DFT results

Calculations on S (#92) (pressure: 4 GPa) with rev-vdW-DF2 yield a H − H(P42/mnm) of 7.15 meV per atom.
With rVV10, we obtain for CSe₂ (#205) (pressure: 4 GPa) a H − H(P42/mnm) of -14.18 meV per atom.